Calculations on the reaction AlBr2* + F* → AlFBr2(g) at the added Al atom (originally bonded to 5 F) on α-AlF3(01-12) + 1 AlF3 (1.92 nm² surface cell) with ωB97M-V//r2SCAN+rVV10 (remark: not checked against measurements; a state may be metastable) yield an E_des(etch product) of 3.01 eV. With r2SCAN+rVV10, we obtain for the reaction Hf(acnac)* + 3 F* → Hf vacancy + HfF3(acnac)(g) (acnac = 4-iminopent-2-en-2-olate) at a top Hf atom (originally bonded to already come out onto the surface, 6.3 Å from its site, and has 6 F) on fluorinated m-HfO2(-111), F areal density 18.3 × 10¹⁴ cm⁻² (on a reconstructed surface, cell area 1.31 nm²) (remark: not checked against measurements; the surface has many rebuilt forms, and lower ones may exist; the surface is metastable, as it has a lower form) an E_des(etch product) of 3.47 eV. Calculations on the reaction Al(Me2amd)3* → Al vacancy + Al(Me2amd)3(g) (Me2amd = N,N'-dimethylacetamidinate) at a top Al atom (originally bonded to 2 O and 2 F) on amorphous Al2O3 with 7.2 F per nm² (1.11 nm² cell) with ωB97M-V//r2SCAN+rVV10 (remark: not checked against measurements; crowded by its periodic images; one patch of a glass that a learned potential made; the surface is metastable, as it has a lower form) yield an E_des(etch product) of 3.20 eV. Calculations on the reaction Zr(CH3)2* + 2 F* → Zr vacancy + ZrF2(CH3)2(g) at a top Zr atom (originally bonded to 6 F) on non-crystalline ZrF4 (1.39 nm² surface cell) with ωB97M-V//r2SCAN+rVV10 (remark: not checked against measurements; one site of one small amorphous model) yield an E_des(etch product) of 2.84 eV.